First-principles data

[r2SCAN+rVV10] NaBi2 [Cmmm]: magnetic moment = 0.0 μB/atom
[r2SCAN+D4] AsP [#156]: magnetic moment = 0.0 μB/atom